Computed values

sigma-9 symmetric tilt boundary in face-centred cubic gold ((114) plane, [1-10] rotation axis); DFT-r2SCAN (remark: a lower structure may exist; may depend on the cell's size); nearest-neighbor Au-Au distance (shortest): 2.76 Å